compound	space group	system	functional	remark	net spin magnetic moment per cell [Bohr magnetons]	maximum site-projected spin moment [Bohr magnetons]
ordered In₀.₅Al₀.₅P₀.₇₅As₀.₂₅	Fmm2	Sn-for-As substitution (Sn_As), 1-in-4 replacement	r2SCAN+rVV10	-	0.926	0.145
ordered GaP₀.₅As₀.₂₅Sb₀.₂₅	P222₁	Ge-for-P substitution (Ge_P) (site 1 of 2), 1-in-8 replacement	r2SCAN+D3(BJ)-ATM	doubtful	0.222	0.048
Nb₆Mn₃O₁₁	P3̄m1	neutral interstitial Ar (Arᵢ), 40 atoms/cell	r2SCAN+rVV10	not the ground state	30	4.424
zinc monoxide (ZnO)	-	Co-for-Zn substitution (Co_Zn), 1-in-24 replacement	r2SCAN+rVV10	-	3.009	2.506
Y2C3N6	C2/m	Mn substituting for Y, 1 in 6	r2SCAN	-	4	3.752
H₂MoO₃Cl₂	Pmn2₁	Ta-for-Mo substitution (Ta_Mo), 1-in-4 replacement	rev-vdW-DF2	-	1	0.515
K7NbAs4	Pmn21	neutral K vacancy (3-fold site), 24-atom cell	MS1	-	0.999	0.148
C2A (Ca₂Al₂O₅)	Ima2	Co-for-Ca substitution (Co_Ca), 1-in-8 replacement	r2SCAN+rVV10	-	3	2.632